DFT results

W (space group Im-3m), randomly placed Sb atoms on W sites, 3.0 per 100 lattice sites by PBEsol => typical nearest-neighbour Sb–Sb separation 5.35 Å, typical interatomic distance from antimony to the closest tungsten atom 2.77 Å, typical nearest-neighbour W–W separation 2.71 Å